Simulation summary

MoTe2, sheet, +2.4% uniaxial strain along a shortest lattice vector | DFT-PBEsol | calculated VBM–CBM gap 1.12 eV
MnZnTe<sub>2</sub> (space group P-3m1, no. 164) | PET-OMat-S (machine-learned potential) (remark: not the ground state) | formation energy -0.14 eV per atom
indium(II) telluride (space group I4/mcm, no. 140) | r2SCAN+SOC | lowest zone-centre optic mode frequency (negative when imaginary) -36.22 cm^-1
ordered Sn<sub>0.375</sub>Si<sub>0.125</sub>Ge<sub>0.5</sub> (space group P3m1, no. 156) | DFT-PBE | lattice constant a 4.255 angstrom | unit cell dimension c 14.20 angstrom | ρ<sub>calc</sub> 5.033 g/cm³ | average nearest-neighbor distance 2.583 angstrom | smallest first-neighbour distance of tin 2.640 angstrom | maximum distance from Sn to its first-shell neighbors 2.772 angstrom
bixbyite diindium trioxide (space group Ia-3, no. 206) | DFT (LDA) | calculated minimum direct energy gap 0.938 eV [experiment: optical gap = 3.75 eV (direct, undoped)]
GeSb<sub>2</sub>SeTe<sub>3</sub> (space group R3m, no. 160) | rev-vdW-DF2 | formation energy -0.02 eV per atom
ordered Sn<sub>0.25</sub>Ge<sub>0.75</sub>S (space group Pm, no. 6) | DFT-PBE | orientationally averaged effective hole mass (harmonic average) 0.442 mₑ
ScZn<sub>5</sub> (space group P6/mmm, no. 191) | MACE-MPA-0 (machine-learned potential) | formation energy -0.21 eV per atom